DFT results

Q: What does HSE12s give for Ga replacing Al in a sheet of AlAsSiS (site fraction 1/12) (remark: doubtful)?
A: The EA is 3.85 eV.